| compound | system | method | remark | surface density of contacts between the film's Hf and the electrode's W [per nm²] | minimum distance between Hf in the film and W in the electrode [Å] | average Hf–W contact length (Hf in the film, W in the electrode) [Å] |
|---|---|---|---|---|---|---|
| a shorted capacitor of polar (Pca21) Hf0.5Zr0.5O2 (001) between W(110) electrodes | 8 cation planes thick, ordered alloy, bcc W strained to fit the film, abrupt single-domain model, polarization counted from cubic fluorite, with 1/2 O removed and 1/2 F added for each outermost cation at its top interface, polarized away from the top interface, at the interface that the polarization points toward | r2SCAN+rVV10 | not checked against measurements | 15.1 | 2.83 | 3.29 |